First-principles data

Formula, Symmetry, Case, Theory, Remark, Result, experimental value
FeF4, C2/c, -, r2SCAN+U, -, calculated band gap 1.81 eV, -
AuInAl, R-3m, -, DFT-r2SCAN, -, total magnetic moment per atom 0.00 μB per atom, -
Mn2Ge3O8, C2/m, (31-1) surface, r2SCAN+U, -, surface energy σ 0.93 J m⁻², -
Bi2Sb4Te9, P-3m1, -, rev-vdW-DF2, -, calculated band gap 0.06 eV, -
Sr3PdO4, Pbam, -, DFT-r2SCAN, -, ΔEf -2.29 eV per atom, -
AlTiTaO6, P42nm, -, DFT-r2SCAN, -, ΔEf -3.24 eV per atom, -
AlS, P2/m, -, DFT-r2SCAN, -, average sound velocity vm 2.34 km s⁻¹; fastest elastic wave speed in any crystal direction 7.11 km s⁻¹; lowest elastic wave velocity along any direction 1.12 km s⁻¹; polycrystalline acoustic impedance 9.9 MRayl; amorphous limit of the lattice thermal conductivity at 300 K from the Cahill model 0.62 W/m-K, -
Ca2Th4P5, P-3m1, -, "r2SCAN, for the best-conducting or the mean polarisation", above a zero of ε1 at 1.64 eV that is too damped to count, energy of the first plasmon for the polarisation of highest conductivity or averaged over polarisations 15.47 eV, -
BaLa2O4, Fd-3m, -, DFT-r2SCAN, -, ε∞ 3.72; wavenumber of the lowest optical phonon at the Γ point 69 cm^-1; highest phonon frequency at Γ with the non-analytical term correction 492 cm^-1; average frequency of the IR-active modes 190 cm^-1, -
GeSeS, P21/c, -, DFT-r2SCAN, -, ΔEf -0.35 eV per atom, -
RuP4, P21/c, "temperature: 600, bands: hse06, carriers: holes, doping: 19", r2SCAN's bands fitted to HSE06's (with spin-orbit coupling), -, "energy gap Eg of the band structure used, at the HSE06+SOC level 1.83 eV", -
zinc-blende BePo, F-43m, -, DFT-r2SCAN, -, V/N 25.3 Å^3/atom, -
LaInTe, P4/nmm, -, r2SCAN+rVV10, -, shear modulus of elasticity 23 GPa; tensile modulus 61 GPa, -
BaSiI, I-4, -, DFT-r2SCAN, -, bulk elastic modulus 14 GPa, -
HfTi4Mo3, R-3m, (01-18) surface, DFT-r2SCAN, -, work function φ 4.33 eV, -
NaSbTeO6, P321, -, r2SCAN+rVV10, -, total magnetic moment per atom 0.00 μB per atom, -
BaPbAl4O8, P21, -, DD-RSH-CAM with spin-orbit coupling, -, calculated DD-RSH-CAM minimum direct gap minus fundamental gap 0.10 eV, -
MoSi2N4, P63/mmc, -, DFT-HSE06, -, calculated band gap 2.23 eV, "MoSi2N4 (P-6m2): band gap 1.94 eV (film, 2D layer grown by CVD)"
HfNiSi, F-43m, -, DFT-r2SCAN, -, density 9.26 g/cm^3; energy above the convex hull of competing phases 64 meV per atom; E_coh per atom 6.08 eV per atom, -
WTcSiP, Pmm2, (111)-oriented surface, DFT-r2SCAN, -, surface energy σ 2.22 J m⁻², -
CrRhF6, P312, temperature: 300, Boltzmann equation in the hybrid HSE06, without scattering by spins, "average lattice thermal conductivity at 300 K (HSE06) 17.5 W/m-K; phonon thermal conductivity κph in the direction where it is lowest, from the Boltzmann equation with HSE06 at 300 K 15.10 W/m-K; max/min LTC anisotropy at 300 K (DFT-HSE06 + BTE) 1.47", -
ScIn(PO4)2, I-4m2, temperature: 300, DFT-HSE06, -, phonon thermal conductivity along c at 300 K from Boltzmann transport calculations with the HSE06 hybrid functional 9.03 W/m-K, -
Ir8Pt8BeSi7, F-43m, -, DFT-r2SCAN, -, total magnetic moment per atom 0.00 μB per atom, -
Au3Si4P4H, P63mc, -, DFT-r2SCAN, -, ΔEf -0.18 eV per atom, -